DFT results

We ran LDA on the (10-10) surface plane of CoNiS2 in P-3m1 (5.8 Å slab) (remark: doubtful: it includes the strain energy of another functional's geometry) and found that its surface energy γ is 0.70 J/m^2.
When the (100) surface of Y2AlSnGe2 in C2/m (20.8 Å film) is calculated with AM05 (remark: doubtful: it includes the strain energy of another functional's geometry), the surface energy γ is 1.21 J/m^2.
We ran PBEsol on the (100) surface plane of α-Pt2Si (9.8 Å slab) and found that its surface energy γ is 1.83 J/m^2.
When the (110) surface plane of InN in F-43m (10.6 Å slab) is calculated with revTPSS (remark: doubtful: it includes the strain energy of another functional's geometry), the surface energy γ is 1.39 J/m^2.
We ran LDA on the (100) surface plane of PdSi2Ti in Pmn2_1 (7.8 Å slab) (remark: doubtful: it includes the strain energy of another functional's geometry) and found that its surface energy γ is 1.53 J/m^2.
When the (100) surface plane of AsNa3Se4 in P-42_1c (18.6 Å slab) is calculated with PBE, the surface energy γ is 0.21 J/m^2.
When the (010) surface plane of LiSbSe2 in P2_1/m (17.2 Å slab) is calculated with PET-OMat-S+D3(BJ) (machine-learned potential) (remark: doubtful), the surface energy γ is 0.39 J/m^2.
When the (11-20) surface of CoAgAl4 in R-3m (8.3 Å film) is calculated with AM05 (remark: doubtful: it includes the strain energy of another functional's geometry), the surface energy γ is 1.41 J/m^2.
We ran rSCAN on the (110) surface of zinc-blende GaAs in F-43m (4.1 Å film) (remark: doubtful: it includes the strain energy of another functional's geometry) and found that its surface energy γ is 0.56 J/m^2. Measurements on it find a surface energy of 0.87 J/m² ((110) face, fracture energy, fracture experiments).
When the (001) surface plane of CoGeNiSi in P2_1 (9.2 Å slab) is calculated with SevenNet-l3i5 (machine-learned potential), the surface energy γ is 0.78 J/m^2.
When the (110) surface plane of Al2CuMn in P4/mmm (7.9 Å slab) is calculated with PET-OMat-S (machine-learned potential), the surface energy γ is 1.50 J/m^2.
When the (11-20) surface plane of N2TaW in P-6m2 (4.4 Å slab) is calculated with LDA (remark: doubtful: it includes the strain energy of another functional's geometry), the surface energy γ is 3.10 J/m^2.
When the (11-20) surface plane of GeNi2Ru2Si in P3m1 (8.2 Å slab) is calculated with PBE, the surface energy γ is 1.55 J/m^2.
When the (110) surface of ZrSiO4 in F-43m (8.8 Å film) is calculated with PBEsol, the surface energy γ is 1.46 J/m^2.
We ran PET-MAD-S 1.6 (machine-learned potential) on the (11-20) surface plane of CNbTa in P3m1 (4.7 Å slab) and found that its surface energy γ is 3.48 J/m^2.
We ran PET-OMat-S (machine-learned potential) on the (010) surface plane of Al6MoTi in C2/m (5.7 Å slab) and found that its surface energy γ is 1.78 J/m^2.
When the (10-10) surface plane of AuF6Li in R-3 (4.3 Å slab) is calculated with PET-OMAD-S (machine-learned potential), the surface energy γ is 0.48 J/m^2.
We ran revPBE on the (001) surface plane of PtS2 in Pnnm (9.2 Å slab) and found that its surface energy γ is 0.41 J/m^2.
We ran BLYP+D3 on the (010) surface of BaGa2As2 in P21/c (9.9 Å film) (remark: doubtful: it includes the strain energy of another functional's geometry) and found that its surface energy γ is 1.00 J/m^2.
When the (11-20) surface of La2YLuO6 in P3m1 (5.6 Å film) is calculated with PBEsol, the surface energy γ is 1.27 J/m^2.
When the (100) surface of LaAuSb2 in P4/nmm (8.8 Å film) is calculated with PBEsol (remark: doubtful: it includes the strain energy of another functional's geometry), the surface energy γ is 0.99 J/m^2.
We ran LDA on the (11-20) surface of B3AlN4 in P3m1 (5.4 Å film) (remark: doubtful: it includes the strain energy of another functional's geometry) and found that its surface energy γ is 1.26 J/m^2.
When the (010) surface of Ge2SiN4 in P21/m (6.1 Å film) is calculated with PBE (remark: doubtful: it includes the strain energy of another functional's geometry), the surface energy γ is 2.08 J/m^2.
When the (001) surface of RuNiGe2 in P21 (4.7 Å film) is calculated with MACE-MPA-0 (machine-learned potential), the surface energy γ is 1.02 J/m^2.